Computed values

HSE06 ΔSCF on r2SCAN+rVV10 geometries run on hydroxylated monoclinic HfO2(-111), with 2.3 terminal OH and 2.3 bridging OH per nm², P atom (bonded to 3 H, and to Hf of the surface) of intact adsorbed PH3, coverage 0.76 per nm² (remark: not checked against measurements) finished: core-level P 2p3/2 binding-energy shift (relative to P bonded to 3 H in gaseous PH3) = -0.61 eV